optB86b-vdW gives monolayer boron phosphide on a polar monolayer of α-In2Se3-type Ga2S3 (2×2 on √3×√3 cells, rotated by 30°, the polar layer strained to fit, the polar layer's dipole away from boron phosphide, which lies on its sixfold side) (remark: not checked against measurements; rough, as the gap is nearly or fully closed; this method probably binds layers somewhat too strongly) a layer-layer binding energy of 18.68 meV/Å^2.